Simulation summary

unmodified ZrO₂(-111) in the monoclinic phase, ordered monolayer of the carboxylic acid C7H6O2 (R-COOH → RCOO* + H*, R = phenyl, H* on a surface anion), 4.51 molecules per nm², 2 per cell by rev-vdW-DF2 (remark: this kind of calculation missed its lab check; such tilts were far too large) -> mean tilt of the tails from the surface normal 18 degrees
clean (0001) facet of Ru, reaction [C2H3O2]* + Ru(dmbd)(CO)3 → [C2H3O2]Ru(dmbd)(CO)2* + CO (Ru(dmbd)(CO)3 = tricarbonyl(2,3-dimethylbutadiene)ruthenium) at a full inhibitor layer of acetic acid (bound by AcOH → C2H3O2* + ½ H2; 7.6 per nm²), 1.57 nm² cell, gas at 10 Pa by transition-state theory on optB88-vdW//r²SCAN+rVV10 (remark: not checked against measurements; an unconfirmed saddle; with estimated vibrations) -> log10 of the net rate per site in s⁻¹, ignoring competing reactions (150 °C) -24.1, log10 of the net rate per site in s⁻¹, ignoring competing reactions (250 °C) -20.0, log10 of the net rate per site in s⁻¹, ignoring competing reactions (350 °C) -17.3
W at the Σ11 (332)[1-10] symmetric tilt grain boundary in bcc Mo, substituting for Mo, 4.3 solute atoms per nm² by r²SCAN (remark: the solute's site lies off the boundary plane) -> shortest W-Mo distance 2.71 Å, Bader charge of the W solute -0.18 e, expansion normal to the boundary, relative to the clean one 0.00 Å
chlorine at the coincidence interface joining Rh(111) to a graphene bilayer, one solute atom per 0.81 nm², matched at 13:16 surface cells, rotated by 13.9°, graphene strained by -1.6% and -1.6% by RPBE+D4 (remark: the same calculation in r2SCAN missed its lab check; an idealized interface, with no sites tried inside the graphene) -> Rice-Wang change in the work of separation per solute atom (negative if embrittling) (solute on the Rh fracture surface) -2.26 eV
COOH* dissociation into CO* and OH* on the Al/Ni-terminated NiAl(110) surface by optB88-vdW//rev-vdW-DF2 (remark: not checked against measurements) -> reaction energy (each species adsorbed separately) -0.68 eV
amorphous Al2O3 on monolayer MoS2, Al atom (bonded to 1 F at 1.66 Å and 3 O at 1.74 to 1.81 Å; bonded to the added F; 1.9 Å into the amorphous Al2O3 from the interface) at an O dangling bond (backed by one Al) with F in place of the O (charge 0; 0.8 Å into the amorphous Al2O3 from the interface) in a stack by r²SCAN ΔSCF on HSE06+D3(BJ) geometries (remark: atoms' shifts narrowly missed their lab check; one small model of the interface; the frozen core made Al's shifts 12% off in test molecules) -> core-level Al 2p binding-energy shift (relative to the same atom without the defect) 0.23 eV
beta-Si₃N₄ (space group P6₃/m), B-on-Si substitution complexed with a N vacancy (BSi–VN), charge -1, spin 1/2, on the N site with 3 Si at a mean 1.73 Å, about Cs symmetry by PBEsol on HSE06 geometries (remark: this charge is never the stable one) -> net spin on all the B atoms 0.01 electrons, net spin on all the N atoms 0.30 electrons, net spin on all the Si atoms 0.69 electrons
(Zn, Mo)-codoped w-AlN with Zn on 6.25% and Mo on 2.08% of cation sites, stress-free, one quasi-random Al44Zn3MoN48 cell by DFT-LDA (remark: the same calculation in HSE06 missed its lab check) -> calculated band gap (counting any defect levels) 1.09 eV
gas-phase electron-impact dissociative ionization TeH(SiH₃) + e⁻ → H⁺ + Te(SiH₃) + 2e⁻ by PBE0-D3(BJ)//ωB97X-D3(BJ) (remark: not checked against measurements) -> thermochemical threshold energy at 0 K 16.29 eV
ring cleavage of surface-bound cyclo[CCCH₂CHCCCHCH₂] to give the open-chain species CCHCH₂CCCH₂CHC* on Rh(211) by optB88-vdW//rev-vdW-DF2 (remark: the same calculation in rev-vdW-DF2 missed its lab check) -> activation barrier from the adsorbed reactant 0.95 eV
gaseous ZnMe(SiCl3), name: methyl(trichlorosilyl)zinc by PBE0-D3(BJ)//ωB97X-D3(BJ) (remark: not checked against measurements) -> vertical ionization energy 9.27 eV, adiabatic ionization energy 8.74 eV, adiabatic electron affinity 0.72 eV, anion vertical detachment energy 1.64 eV
near-interface V_O in a SiO₂/Si₃N₄ stack, 0.2 Å into the amorphous Si3N4 from interface 1 by r²SCAN (remark: one site in one model; the glass itself may hold the carrier; the carrier is trapped on other atoms nearby; the same calculation in HSE06 missed its lab check) -> transition level above valence band of amorphous Si3N4 (0/-1) 2.70 eV